Calculated properties

A ($\bar{1}$12) slab of TaTiSbO$_6$ [P$\bar{1}$] was studied in DFT-r2SCAN, where its E$_{surf}$ equals 0.78 J m-2.

Bi$_2$CdCa [I4/mmm] was studied in DFT-r2SCAN (remark: another defect is cheaper), where its minimum site-exchange energy of two unlike atoms equals 1.34 eV.

Ag on Mg's site in Bi2MgO5 [Pbca] was studied in the study of a defect (r2SCAN, against HSE06's band edges), where its formation energy of the defect with the Fermi level at mid-gap, under growth conditions that favour it equals 0.44 eV.

inverse Heusler AlCoFe$_2$ was studied in DFT-r2SCAN, where its density ρ equals 7.04 g/cm^3, its E$_{compound}$ − E$_{competing}$ phases equals 69 meV per atom, its energy of cohesion equals 4.63 eV/atom and its N(E$_F$) equals 0.80 per eV per atom.

Within DFT-r2SCAN, Re$_2$NbTi [Fm$\bar{3}$m] is found to have a mean atomic volume of 15.6 Å³ per atom.

The (11-1) surface of realgar (As4S4) [P21/c] was studied in r2SCAN+rVV10, where its E$_{surf}$ equals 0.21 J m-2.

Ir$_{16}$Hf$_{15}$La$_8$Li [P$\bar{4}$m2] was studied in DFT-PBEsol, where its net spin moment equals 0.00 Bohr magnetons per atom.

SnCu$_5$Sc$_{12}$ [Immm] was studied in DFT-r2SCAN, where its density ρ equals 4.38 g/cm^3, its E$_{compound}$ − E$_{competing}$ phases equals 27 meV per atom, its energy of cohesion equals 4.20 eV/atom and its N(E$_F$) equals 0.62 per eV per atom.